Computed values

Ba1 S2 Zn1 in No. 62 | r²SCAN+rVV10 | Ba 5p orbital occupancy per atom 6.0 | Ba 5p-band center vs. VBM (occupied states) -11.78 eV | Zn 3d orbital occupancy per atom 10 | Zn 3d-band center vs. VBM (occupied states) -5.95 eV | S 3p orbital occupancy per atom 5.3 | S 3p-band center vs. VBM (occupied states) -1.60 eV
Cr2 Fe1 Te4 in No. 12 | r2SCAN | Js 0.67 T | spin polarisation at the Fermi level -35 %